Simulation summary

[DFT (PBEsol)] rhombohedral Mg2PtGaO6 (R3, no. 146), neutral oxygen-site vacancy (V_{O}) (site 1 of 2), 40-atom supercell: D(E) averaged from about 0.4 eV below to about 0.4 eV above EF = 0.399 states/eV per atom
[r2SCAN+SOC] tetragonal PdIn6 (P4/mmm, no. 123): D(E) averaged from about 0.4 eV below to about 0.4 eV above EF = 0.429 states/eV per atom
[HSE03] RhAu2Zn3 (P4/mmm): D(E) averaged from about 0.4 eV below to about 0.4 eV above EF = 0.216 states/eV per atom
[DFT (PBEsol)] orthorhombic FeIrCo4 (Pmmm, no. 47), platinum on the iron site (Pt_{Fe}), 1 in every 6 substituted (remark: not the ground state): D(E) averaged from about 0.4 eV below to about 0.4 eV above EF = 1.409 states/eV per atom, spin polarisation near the Fermi level = -19.25 %, total magnetization of the cell = 46.59 μ_B, largest atomic spin magnetic moment = 2.610 μ_B
[r2SCAN+SOC] SrLiSn (P-6m2): D(E) averaged from about 0.4 eV below to about 0.4 eV above EF = 0.259 states/eV per atom
[HSE06+D3(BJ)] monoclinic NbSnS3Se (Pm, no. 6): D(E) averaged from about 0.4 eV below to about 0.4 eV above EF = 0.305 states/eV per atom
[hybrid DFT (HSE06)] HfNi2Si2 (P4/nmm): D(E) averaged from about 0.4 eV below to about 0.4 eV above EF = 0.332 states/eV per atom
[DFT (r2SCAN)] rhombohedral Ta5NbN3 (R3, no. 146), antimony on the tantalum site (Sb_{Ta}) (site 3 of 3), 1 in every 20 substituted: D(E) averaged from about 0.4 eV below to about 0.4 eV above EF = 0.441 states/eV per atom
[v2-sregTM] trigonal Co6Ni7Cu (P3m1, no. 156), silver on the nickel site (Ag_{Ni}) (site 6 of 7), Ag doping level: 14.3%: D(E) averaged from about 0.4 eV below to about 0.4 eV above EF = 0.961 states/eV per atom, spin polarisation near the Fermi level = -66.66 %, largest atomic spin magnetic moment = 1.827 μ_B
[HSE12s] tetragonal CaPt2Ga2 (P4/nmm, no. 129), neutral gallium antisite on the calcium site (Ga_{Ca}), 30-atom supercell: D(E) averaged from about 0.4 eV below to about 0.4 eV above EF = 0.315 states/eV per atom
[DFT (r2SCAN)] orthorhombic Co2Ni3Cu2Al7 (Amm2, no. 38): D(E) averaged from about 0.4 eV below to about 0.4 eV above EF = 0.369 states/eV per atom
[DFT (r2SCAN)] orthorhombic Ti3CrN4 (Pmmm, no. 47): D(E) averaged from about 0.4 eV below to about 0.4 eV above EF = 0.405 states/eV per atom, spin polarisation near the Fermi level = 5.09 %, largest atomic spin magnetic moment = 2.365 μ_B
[optPBE-vdW] tetragonal Au5Ag (P4/mmm, no. 123), magnesium on the silver site (Mg_{Ag}), 1 in every 4 substituted: D(E) averaged from about 0.4 eV below to about 0.4 eV above EF = 0.299 states/eV per atom
[DFT (r2SCAN)] tetragonal Fe2Co (I4/mmm, no. 139): D(E) averaged from about 0.4 eV below to about 0.4 eV above EF = 0.373 states/eV per atom, spin polarisation near the Fermi level = -31.12 %, largest atomic spin magnetic moment = 2.950 μ_B
[optB88-vdW] tetragonal ordered Sr0.5Ca0.5RuGe (P4mm, no. 99), neutral ruthenium interstitial (Ru_{i}), 24-atom supercell: D(E) averaged from about 0.4 eV below to about 0.4 eV above EF = 0.510 states/eV per atom
[DFT (r2SCAN)] tetragonal Ti4Al5 (I4/mmm, no. 139): D(E) averaged from about 0.4 eV below to about 0.4 eV above EF = 0.730 states/eV per atom
[HSEsol] orthorhombic Ca6AgGa5 (Cmmm, no. 65): D(E) averaged from about 0.4 eV below to about 0.4 eV above EF = 0.408 states/eV per atom
[DFT (r2SCAN)] tetragonal PdAu2In (I-4m2, no. 119), zinc on the indium site (Zn_{In}), 1 in every 8 substituted: D(E) averaged from about 0.4 eV below to about 0.4 eV above EF = 0.323 states/eV per atom
[HISS] orthorhombic CaCo2Ga3 (Cmcm, no. 63), lithium on the gallium site (Li_{Ga}) (9-fold site), 1 in every 12 substituted: D(E) averaged from about 0.4 eV below to about 0.4 eV above EF = 0.377 states/eV per atom
[DFT (r2SCAN)] tetragonal YCuIn5 (P4/mmm, no. 123), neutral yttrium interstitial (Y_{i}), 28-atom supercell: D(E) averaged from about 0.4 eV below to about 0.4 eV above EF = 0.364 states/eV per atom
[r2SCAN+SOC] MoPd5Ag2 (I4/mmm): D(E) averaged from about 0.4 eV below to about 0.4 eV above EF = 0.694 states/eV per atom
[hybrid DFT (HSE06)] hexagonal Ba2AgAuSb2 (P-6m2, no. 187): D(E) averaged from about 0.4 eV below to about 0.4 eV above EF = 0.041 states/eV per atom
[r2SCAN+SOC] Ti3W3Al2C4 (P3m1): D(E) averaged from about 0.4 eV below to about 0.4 eV above EF = 0.445 states/eV per atom
[DFT (r2SCAN)] rhombohedral Fe4CoGe2 (R-3m, no. 166): D(E) averaged from about 0.4 eV below to about 0.4 eV above EF = 0.566 states/eV per atom, spin polarisation near the Fermi level = -35.39 %, largest atomic spin magnetic moment = 2.760 μ_B
[hybrid DFT (HSE06)] monoclinic Ga6N5Sb (Pm, no. 6), neutral gallium-site vacancy (V_{Ga}) (site 4 of 6), 24-atom supercell: D(E) averaged from about 0.4 eV below to about 0.4 eV above EF = 0.242 states/eV per atom
[optB88-vdW] orthorhombic AuSbTe2 (Cmmm, no. 65), iodine on the tellurium site (I_{Te}), 1 in every 16 substituted: D(E) averaged from about 0.4 eV below to about 0.4 eV above EF = 0.475 states/eV per atom
[DFT (r2SCAN)] tetragonal CaScAu4 (P4/mmm, no. 123), platinum on the gold site (Pt_{Au}) (next to 5 Au, 4 Ca and 1 Sc), 1 in every 16 substituted: D(E) averaged from about 0.4 eV below to about 0.4 eV above EF = 0.435 states/eV per atom
[hybrid DFT (HSE06)] hexagonal Hf4ZnInC2 (P-6m2, no. 187), neutral hafnium-site vacancy (V_{Hf}) (site 2 of 2), 32-atom supercell: D(E) averaged from about 0.4 eV below to about 0.4 eV above EF = 0.341 states/eV per atom
[optPBE-vdW] tetragonal FePd2Ni5 (I4/mmm, no. 139), neutral iron-site vacancy (V_{Fe}), 32-atom supercell: D(E) averaged from about 0.4 eV below to about 0.4 eV above EF = 1.233 states/eV per atom, spin polarisation near the Fermi level = -46.93 %, total magnetization of the cell = 22.5 μ_B, largest atomic spin magnetic moment = 2.828 μ_B
[DFT (r2SCAN)] NbVP (P31m), W substituting for V, 1 in 9: D(E) averaged from about 0.4 eV below to about 0.4 eV above EF = 0.520 states/eV per atom
[TASK] tetragonal SnAs (I4mm, no. 107): D(E) averaged from about 0.4 eV below to about 0.4 eV above EF = 0.240 states/eV per atom
[rev-vdW-DF2] rhombohedral Ti5Al2C3 (R-3m, no. 166): D(E) averaged from about 0.4 eV below to about 0.4 eV above EF = 0.359 states/eV per atom